Crystal  Space group  System  Theory  Remark  Result  measured
NaAuTe  P63/mmc  -  r2SCAN  -  daylight transmittance at a film thickness of 10 nm 59 %; Q$_{LSP}$ (−ε′/ε″) at 633 nm 0.00; optical reflectivity at a wavelength of 633 nm 27 %; reflectance difference between polarizations at 633 nm 9 points  -
Dy$_{2}$O$_{3}$  #206  -  r2SCAN+rVV10  -  shear modulus G 67 GPa; Young's modulus 177 GPa  shear modulus 64.4 GPa (Mn2O3 type, polycrystal, 298 K, resonance), Young's modulus 170.5 GPa (ceramic, pore-free)
Au$_{3}$BiSr$_{2}$(120) slab  #59  -  r2SCAN  -  γ$_{surf}$ 0.6 J/m^2  -
Hf$_{3}$N$_{2}$O$_{3}$  #63  -  r2SCAN  -  formation energy per atom -3.0 eV atom⁻¹  -
O$_{8}$Sn$_{3}$Zn$_{2}$  #12  -  r2SCAN  -  r2SCAN Boltzmann-transport lattice thermal conductivity κ$_{l}$ along the best-conducting direction at room temperature 24.01 W m⁻¹ K⁻¹  -
AgCa$_{2}$F$_{8}$La  #123  temperature: 300  r2SCAN  -  r2SCAN Boltzmann-transport lattice thermal conductivity κ$_{l}$ along the best-conducting direction at room temperature 2.93 W m⁻¹ K⁻¹; isotropic average of the lattice thermal conductivity tensor at room temperature without isotopic disorder (phonon Boltzmann equation, r2SCAN meta-GGA) 2.89 W m⁻¹ K⁻¹; r2SCAN BTE 4ph share of heat-carrying phonon scattering at room temperature 11.2 %; thermal-conductivity-weighted median phonon mean free path at room temperature from r2SCAN BTE calculations 15.7 nm; lattice contribution to the thermal conductivity along a at room temperature (Boltzmann transport, r2SCAN functional) 2.93 W m⁻¹ K⁻¹; lattice thermal conductivity along the b axis at room temperature (BTE, r2SCAN) 2.93 W m⁻¹ K⁻¹  -
PaPb3  Pm-3m  -  Meep, on r2SCAN  -  WGP extinction ratio at 365 nm 30.3 dB; wire-grid transmittance T at λ = 365 nm 70 %  -
ordered In$_{0.25}$Al$_{0.75}$Te  #186  -  HSEsol  -  net magnetization 0.0 μB per atom  -
CoMn$_{6}$Ru  #65  -  r2SCAN+DMFT at 600 K with a fixed double counting, paramagnetic, with an assumed rate for phonons  -  ρ(T = 600 K) calculated within DMFT 102 μΩ-cm; paramagnetic DMFT Seebeck coefficient at 600 K 0.0 uV/K  -
Rh2IrTe6  C2/m  -  optB86b-vdW  -  crystal density 8.93 g cm⁻³; energy above the convex hull of competing phases 0 meV/atom; electronic density of states at the Fermi level N(E$_{F}$) 0.18 per eV per atom  -
Ag$_{2}$CaTe$_{2}$  #164  -  HSE06  -  theoretical direct band gap 1.79 eV  -
C$_{2}$Na$_{2}$Pd  #164  -  r2SCAN  -  bulk modulus 49 GPa  -
S$_{2}$Sc$_{3}$Se$_{2}$  #12  -  r2SCAN  -  r2SCAN resistivity of a square wire of width 8 nm at room temperature, including any spin-orbit correction 45.1 μΩ-cm; τ$_{Drude}$ (300 K, r2SCAN, SOC-corrected where applicable) 15.2 fs; phonon contribution to the resistivity at 77 K from Ziman's formula with the r2SCAN functional and any spin-orbit coupling (SOC) correction 3.78 μΩ-cm; ω$_{p}$ (r2SCAN + SOC correction, if any) 3.13 eV; (1/ρ)(dρ/dT) of the phonon-limited resistivity at room temperature in r2SCAN with any SOC correction 0.383 % per K; ratio of the largest to the smallest principal resistivity 1.81  -
LaThPb6  P4/mmm  -  r2SCAN  -  cell volume per atom 30 Å^3/atom  -
AlCa$_{3}$Sb$_{3}$  #62  -  G0W0 from r2SCAN (with r2SCAN's spin-orbit coupling added)  -  theoretical E$_{g}$^dir (G0W0+SOC) 0.93 eV; smallest vertical gap minus band gap by single-shot GW including spin-orbit effects 0.00 eV  -
Mg$_{2}$Te$_{3}$Zn(110) slab  #36  -  r2SCAN  -  IP 6.0 eV  -
AgZnCl3  C2/c  -  r2SCAN+rVV10  -  shear modulus G 8 GPa; Young's modulus 22 GPa  -
HgLi$_{2}$Se$_{4}$Si  #121  -  r2SCAN  -  formation energy per atom -0.8 eV atom⁻¹  -
BeCdTe$_{2}$  #122  -  r2SCAN+rVV10  -  r2SCAN Boltzmann-transport lattice thermal conductivity κ$_{l}$ along the best-conducting direction at room temperature 6.88 W m⁻¹ K⁻¹; gain in phonon thermal conductivity at room temperature on removing isotope scattering (r2SCAN with a dispersion correction) 2.6 %  -
Ca3La3(BO3)5  P63mc  -  r2SCAN  -  shear modulus G 61 GPa; Young's modulus 156 GPa  -
CN$_{3}$Zr$_{4}$  #166  -  r2SCAN  -  plasma energy ħω_p (r2SCAN) 6.98 eV; r2SCAN resistivity of a square wire of width 8 nm at room temperature 26.2 μΩ-cm; electrical resistivity due to phonon scattering at 77 K, calculated with Ziman's formula and the r2SCAN functional 1.47 μΩ-cm; electron transport lifetime τ$_{tr}$ at room temperature (Drude model, r2SCAN) 5.9 fs; temperature coefficient of the phonon-limited resistivity at room temperature in r2SCAN 0.437 % per K; ratio of the largest to the smallest principal resistivity 1.29  -
Cu2InTe3  Cc  -  Boltzmann equation in r2SCAN+rVV10  without scattering by electrons; metallic, and in good metals electrons carry most of the heat; the lattice part leaves out scattering by electrons, so may be too high  r2SCAN+rVV10 anisotropy ratio (max/min) of the lattice thermal conductivity at room temperature 1.05; lowest directional κ$_{L}$ at room temperature (r2SCAN+vdW) 8.21 W m⁻¹ K⁻¹; average κ$_{L}$ at room temperature (BTE, r2SCAN) 8.40 W m⁻¹ K⁻¹  -
Ca$_{2}$MnO$_{6}$Sb  #12  -  r2SCAN+U  -  theoretical bandgap energy 1.5 eV  -
Cu2AlBS4  I-4  -  HSE06  -  theoretical bandgap energy 3.0 eV  -